| crystal | space group | system | functional | remark | result |
|---|---|---|---|---|---|
| α-cristobalite SiO2(101) slab bearing 4.9 single silanols (≡Si-OH) per square nanometer of surface | - | band of the torsion of OH bonded to Si (mixed with the bend of OH bonded to Hf; one mode per cell) at the reacting site after the step O-Hf(C5H5)(NMe2)(OH)* + H2O → O-Hf(C5H5)(OH)2* + HNMe2 (earlier: HfCp(NMe2)3 binds at O-H and loses NMe2 as HNMe2, then H2O replaces the grafted group's NMe2 with OH, releasing HNMe2), 1.6 nm² surface cell | GGA-PBEsol | such values missed their lab check in r2SCAN+rVV10; the product may have lower forms | harmonic frequency ω 803 cm-1 |
| Ge(100)-(2×1) surface made up of H–Ge–Ge–SH dimers with all SH groups on one side of the row | - | band of the antisymmetric C-H stretch of CH3 bonded to N (the higher in wavenumber of 2 such; 3 modes per cell) at the reacting site after the step S-H* + Hf(NMe2)4 → S-Hf(NMe2)3* + HNMe2, 1.3 nm² surface cell | GGA-PBEsol | the product may have lower forms | intensity-weighted average harmonic wavenumber 3013 cm-1 |
| bare Ir(111) | - | band of the skeletal bend at CH bonded to two C and Pt (mixed with the skeletal bend at C bonded to three C; the lower in wavenumber of 2 such; 2 modes per cell) at the reacting site after the step Pt(MeCp)Me3 → Pt(MeCp)Me2* + Me*, 1.0 nm² cell | GGA-PBEsol | such values missed their lab check in r2SCAN+rVV10; other bonds also changed, which the equation doesn't show; the product may have lower forms | intensity-weighted average harmonic wavenumber 325 cm-1 |
| hydroxylated m-HfO2(-111) (2.3 terminal OH and 2.3 μ-OH per nm²) | - | band of the Hf-O stretch of OH bonded to Hf (mixed with the motion of the slab's own bonds; one mode per cell) at the reacting site before the step O-H* + Ru(EtCp)(dmpd) → O-Ru(EtCp)* + Hdmpd (dmpd = 2,4-dimethylpentadienyl), 1.3 nm² surface cell | rev-vdW-DF2 | such values missed their lab check in r2SCAN+rVV10; less sure, as it couples to atoms that were held | harmonic frequency ω 518 cm-1 |
| hexagonal lanthanum oxide | P-3m1, trigonal | silicon-strontium pair (Si_La–Sr_La), charge -2, C1 symmetry, local vibrational mode: the 2nd highest of 2, mainly a stretch of O-Si | RPBE at r²SCAN's lattice | its lab check passed, but had no case like this; the structure may be metastable in r2SCAN | harmonic frequency ω 646 cm-1 |
| Si(111) with each topmost Si atom capped by a single OH group | - | band of the Si-O stretch of OH bonded to Si (the higher in wavenumber of 2 such; one mode per cell) at the reacting site before the step O-H* + HfCl4 → O-HfCl3* + HCl, 1.2 nm² surface cell | GGA-PBEsol | an idealized termination | harmonic frequency ω 832 cm-1 |
| β-Si3N4(0001) with 6.0 NH2 and 6.0 NH per nm² | - | band of the Si-N stretch of NH2 bonded to Hf and Si (one mode per cell) at the reacting site before the step N-Hf(NH2)(NEtMe)2* + NH3 → N-Hf(NH2)2(NEtMe)* + HNEtMe (earlier: Hf(NEtMe)4 binds at N-H and loses NEtMe as HNEtMe, then NH3 replaces the grafted group's NEtMe with NH2, releasing HNEtMe), 1.5 nm² cell | GGA-PBEsol | such values missed their lab check in r2SCAN+rVV10 | harmonic frequency ω 782 cm-1 |
| a-InGaZnO4 (6.9 OH/nm²) | - | band of the wag of CH2 bonded to C and N (mixed with the umbrella of CH3 bonded to C; 2 modes per cell) at the reacting site before the step O-SiH2(NEt2)* + H2O → O-SiH2(OH)* + HNEt2 (earlier: SiH2(NEt2)2 binds at O-H and loses NEt2 as HNEt2), 1.2 nm² surface cell | r²SCAN+rVV10 | such values missed their lab check in r2SCAN+rVV10; one small patch, and a learned potential made the glass | intensity-weighted average harmonic wavenumber 1397 cm-1; harmonic frequency with H replaced by D 1215 cm-1 |
| clean W(110) | - | band of the rock of CH2 bonded to C and Ru (mixed with the rock of CH3 bonded to C; C-C stretch of CH3 bonded to C; the higher in wavenumber of 2 such; one mode per cell) at the reacting site after the step Ru(dmbd)(CO)3 → Ru(dmbd)(CO)2* + CO* (dmbd = 2,3-dimethylbutadiene), 1.1 nm² surface cell | r²SCAN+rVV10 | such values missed their lab check in r2SCAN+rVV10; the product may have lower forms | harmonic frequency ω 1204 cm-1 |
| InP (indium phosphide) | - | beryllium-phosphorus pair (Be_In–P_In), charge +1, Cs symmetry, local vibrational mode: the 12th highest of 14 found about its light atoms, in a phonon gap | r²SCAN | its lab check passed, but had no case like this; further local modes may be missing; the cell may be too small | harmonic frequency ω 219 cm-1 |
| cubic yttrium oxide | - | aluminum-nitrogen pair (Al_Y–N_O), charge +3, C1 symmetry, local vibrational mode: the 3rd highest of 6 | PBEsol at r²SCAN's lattice | its lab check passed, but had no case like this | harmonic frequency ω 683 cm-1 |
| Ru(0001), with a quarter layer of O in hcp hollows (2×2) | - | band of the Mo-O stretch of O bonded to Mo and Ru (one mode per cell) at the reacting site after the step MoO2Cl2 → MoO2Cl* + Cl*, 1.0 nm² surface cell | GGA-PBEsol | such values missed their lab check in r2SCAN+rVV10; the product may have lower forms | harmonic frequency ω 779 cm-1 |
| AlN (aluminum nitride) | - | zirconium-nitrogen pair (Zr_Al–N_i), charge -2, Cs symmetry, local vibrational mode: the highest of 3 | r²SCAN | - | harmonic frequency ω 1084 cm-1; harmonic wavenumber for a supercell of 72 lattice sites with single-k-point sampling 1074 cm-1; harmonic LVM frequency (defect nitrogen as ¹⁵N instead of ¹⁴N) 1080 cm-1; harmonic vibrational wavenumber after ¹⁴N → ¹⁵N isotopic substitution of one N atom 2.28 Å from the defect's N 1057 cm-1 |
| clean Rh(111) | - | band of the symmetric Rh-C stretch of CH bonded to two C and Rh (mixed with the skeletal bend at CH bonded to two C and Rh; 2 modes per cell) at the reacting site after the step RuCp2 → Ru(C5H5)* + C5H5*, 1.0 nm² surface cell | r²SCAN+rVV10 | such values missed their lab check in r2SCAN+rVV10; the product may have lower forms | intensity-weighted average harmonic wavenumber 370 cm-1; harmonic frequency with H replaced by D 364 cm-1 |
| bare Al(111) | - | band of the antisymmetric deformation of CH3 bonded to Si (mixed with the antisymmetric deformation of CH3 bonded to Al; 4 modes per cell) at the reacting site after the step SiMe3* → SiMe2* + Me* (earlier: SiMe3(NMe2) dissociates at its bond to NMe2), 1.1 nm² cell | r²SCAN+rVV10 | such values missed their lab check in r2SCAN+rVV10; the product may have lower forms | intensity-weighted average harmonic wavenumber 1437 cm-1; harmonic frequency with H replaced by D 1038 cm-1 |
| 2H-molybdenum disulfide | P63/mmc, hexagonal | fluorine-oxygen pair (F_S–O_S), 2H polytype, at the measured lattice, charge +1, C3v symmetry, local vibrational mode: the 3rd highest of 3, mostly of atoms other than the defect's O and F, in a phonon gap | GGA-PBEsol | its lab check passed, but had no case like this | harmonic frequency ω 252 cm-1 |
| ZnO (zinc oxide) | - | aluminum-copper pair (Al_Zn–Cu_Zn), charge 0, C1 symmetry, local vibrational mode: the highest of 7, mainly a stretch of O-Al | HSE06 at r²SCAN's lattice | its lab check passed, but had no case like this; the structure may be metastable in r2SCAN | harmonic frequency ω 769 cm-1 |
| GaN (gallium nitride) | - | boron-beryllium pair (B_Ga–Be_i), charge +2, Cs symmetry, local vibrational mode: the 9th highest of 13, in a phonon gap | r²SCAN | its lab check passed, but had no case like this | harmonic frequency ω 428 cm-1; harmonic vibrational frequency with the defect's ¹¹B replaced by ¹⁰B 428 cm-1; ν̃_harm (¹⁴N → ¹⁵N at an N 1.64 Å from the defect Be) 423 cm-1 |
| hydroxylated α-Al2O3(0001) (15.3 bridging OH/nm²) | - | band of the Mo-O stretch of O bonded to Al and Mo (one mode per cell) at the reacting site after the step O-MoCl4* + H2O → O-MoCl3(OH)* + HCl (earlier: MoCl5 binds at O-H and loses Cl as HCl), 1.4 nm² surface cell | r²SCAN+rVV10 | such values missed their lab check in r2SCAN+rVV10; the product may have lower forms | harmonic frequency ω 893 cm-1; harmonic frequency with H replaced by D 888 cm-1 |
| clean Mo(110) | - | band of the C-H stretch of CH3 bonded to two Mo and Pt (the 3rd highest in wavenumber of 3 such; one mode per cell) at the reacting site after the step Pt(MeCp)Me3 → Pt(MeCp)Me2* + Me*, 1.1 nm² surface cell | GGA-PBEsol | such values missed their lab check in r2SCAN+rVV10; other bonds also changed, which the equation doesn't show; the product may have lower forms | harmonic frequency ω 1925 cm-1 |
| zinc-blende boron arsenide | - | arsenic-hydrogen pair (As_B–H_i), charge 0, C3v symmetry, local vibrational mode: the 2nd highest of 2, a bend or wag of H across its bond to As, 2-fold degenerate | PBEsol at r²SCAN's lattice | - | harmonic wavenumber for a supercell of 64 lattice sites with single-k-point sampling 937 cm-1 |
| bare MgO(100) | - | band of the rock of CH3 bonded to Mg and Si (mixed with the rock of CH3 bonded to Si; the higher in wavenumber of 2 such; one mode per cell) at the reacting site after the step SiMe3(NMe2) → SiMe3* + NMe2*, 1.4 nm² cell | rev-vdW-DF2 | such values missed their lab check in r2SCAN+rVV10; the product may have lower forms | harmonic frequency ω 837 cm-1 |